Computed values

monolayer BiClTe stacked on monolayer In2Se3-oct / HSE06 with a spin-orbit shift / calculated band gap of In$_2$Se$_3$-oct: 1.504 eV / calculated band gap of BiClTe: 1.337 eV
monolayer lead iodide stacked on monolayer molybdenum trioxide / HSE06 with a spin-orbit shift (remark: unreliable, as it has next to no gap) / calculated band gap of MoO$_3$: 3.037 eV / calculated band gap of PbI$_2$: 2.450 eV
monolayer BiBrTe stacked on monolayer tungsten diselenide / HSE06 with a spin-orbit shift / calculated band gap of WSe$_2$: 1.720 eV / calculated band gap of BiBrTe: 1.226 eV
BiBrTe on SnS2 / HSE06 with a spin-orbit shift / calculated band gap of SnS$_2$: 2.457 eV / calculated band gap of BiBrTe: 1.226 eV
monolayer hafnium trisulfide stacked on monolayer Bi$_2$Te$_2$S / HSE06 with a spin-orbit shift / calculated band gap of Bi$_2$Te$_2$S: 0.576 eV / calculated band gap of HfS$_3$: 1.937 eV
SbI3 on Bi2Te2S / HSE06 with a spin-orbit shift / calculated band gap of Bi$_2$Te$_2$S: 0.576 eV / calculated band gap of SbI$_3$: 2.416 eV
monolayer gallium telluride stacked on monolayer bismuth telluroiodide / HSE06 with a spin-orbit shift / calculated band gap of BiTeI: 0.974 eV / calculated band gap of GaTe: 2.105 eV
monolayer bismuth triiodide stacked on monolayer indium monoselenide / HSE06 with a spin-orbit shift / calculated band gap of InSe: 2.388 eV / calculated band gap of BiI$_3$: 2.035 eV
monolayer W$_{0.25}$Mo$_{0.75}$Se$_2$ stacked on monolayer BiITe / HSE06 with a spin-orbit shift / calculated band gap of BiITe: 0.974 eV / calculated band gap of W0.25Mo0.75Se2: 1.776 eV
monolayer lead iodide stacked on monolayer antimony telluride / HSE06 with a spin-orbit shift / calculated band gap of Sb$_2$Te$_3$: 0.718 eV / calculated band gap of PbI$_2$: 2.450 eV
monolayer gallium(II) sulfide stacked on monolayer PbBi$_2$Te$_4$ / HSE06 with a spin-orbit shift / calculated band gap of PbBi$_2$Te$_4$: 0.449 eV / calculated band gap of GaS: 3.297 eV
monolayer bismuth tellurochloride stacked on monolayer molybdenum disulfide / HSE06 with a spin-orbit shift / calculated band gap of MoS$_2$: 2.074 eV / calculated band gap of BiTeCl: 1.337 eV
monolayer BiITe stacked on monolayer gallium(II) sulfide / HSE06 with a spin-orbit shift / calculated band gap of GaS: 3.297 eV / calculated band gap of BiITe: 0.974 eV
GeI2 on BiTeBr / HSE06 with a spin-orbit shift / calculated band gap of BiTeBr: 1.226 eV / calculated band gap of GeI$_2$: 2.665 eV
monolayer bismuth oxybromide stacked on monolayer bismuth telluride / HSE06 with a spin-orbit shift / calculated band gap of Bi$_2$Te$_3$: 0.439 eV / calculated band gap of BiOBr: 3.008 eV
PbBi2Te4 on BiTeBr / HSE06 with a spin-orbit shift (remark: unreliable, as it has next to no gap) / calculated band gap of BiTeBr: 1.226 eV / calculated band gap of PbBi$_2$Te$_4$: 0.449 eV
monolayer lead iodide stacked on monolayer tin monosulfide / HSE06 with a spin-orbit shift / calculated band gap of SnS: 2.126 eV / calculated band gap of PbI$_2$: 2.450 eV